{"formula": "scandium cobalt silicide ScCoSi", "sg": "P4/nmm", "xc": "DFT-r2SCAN", "mass per unit volume [g/cm³]": 4.85, "E_hull (compound itself excluded from the hull) [meV per atom]": 40, "E_coh [eV/atom]": 5.22, "N(EF) [per eV per atom]": 0.53}
{"formula": "DyICl₂", "sg": "C2/m", "xc": "r2SCAN+rVV10", "mass per unit volume [g/cm³]": 4.39, "E_hull (compound itself excluded from the hull) [meV per atom]": 28}